DFT results

With HSE06 on r2SCAN geometries, we obtain for a Zn atom (with a share of the trapped electrons; neighbours O at 1.98, 2.01 and 2.04 Å; nearest metal Ga at 2.82 Å; 1.65 Å from the defect) at an O vacancy (charge 0; the missing O was bonded to 2 Ga and 1 Zn; nearest metals Ga at 1.6 Å, Zn at 1.6 Å, Ga at 1.7 Å, Zn at 3.1 Å and In at 3.3 Å) in amorphous form of InGaZnO4 (remark: such values missed their lab check; a learned potential made the glass) a quadrupole coupling C_Q of ⁶⁷Zn of 19.2 MHz and a field-gradient asymmetry η of 0.56.